bare cubic TaN(100), distorted, surface Ta atom (bonded to 5 N, and to O of the adsorbate; 0.5 Å below the adsorbate-free surface's top heavy atom) beside reacted acetic acid (split into C2H3O (on Ta) and OH (on Ta)), coverage 0.65 per nm² by r2SCAN on r2SCAN+rVV10 geometries (remark: the thin slab distorts; the surface is metastable, as it has a lower form; other products may be lower) -> Ta Bader charge (ground state) 2.28 e, Bader charge of Ta with the core hole (hole charge included) 1.79 e